DFT results

* wurtzite gallium nitride, (O(N) + Va(Ga)) complex, charge -1, spin 1/2, about C1 symmetry, nucleus: Ga with 4 N at 1.92 to 1.96 Å, 1.92 Å from the atom with the most spin: HSE06 (remark: the isotropic part lacks core polarization) principal ⁶⁹Ga hyperfine value (smallest in size) -99.3 MHz, principal ⁶⁹Ga hyperfine value (middle in size) -102 MHz, principal ⁶⁹Ga hyperfine value (largest in size) -102 MHz